{"compound": "cristobalite-like GeSe₂", "space_group": "I4̄2d", "system": "cadmium-on-germanium substitution (Cd_Ge)", "method": "HSE06", "distance from the Cd atom to its nearest neighbour, Se (charge 0) [Å]": 2.48, "displacement of the Cd atom from the lattice site (charge 0) [Å]": 1.66, "distance from the Cd atom to its nearest neighbour, Se (charge -2) [Å]": 2.61, "displacement of the Cd atom from the lattice site (charge -2) [Å]": 0.03}